Computed values

## hexagonal CdCaPH in P63mc, No. 186, Sc on the Ca site (ScCa), 1 in every 8 substituted
r2SCAN+SOC results
remark: doubtful
substitution energy: 1.44 eV